First-principles data

When an isolated slab of 6 cation layers cleaved from bulk rutile TiO2 (P42/mnm) along the (101) plane (bare slab subjected to a biaxial strain of -2%) is calculated with PBEsol on r²SCAN+rVV10 geometries (remark: not checked against measurements; these methods wrongly put other TiO2 phases below rutile), the energy relative to the bulk rutile (P42/mnm) phase without strain is 318.7 meV per cation and the energy of the equally strained crystal that it was cut from relative to the bulk rutile (P42/mnm) phase without strain is 32.4 meV per cation.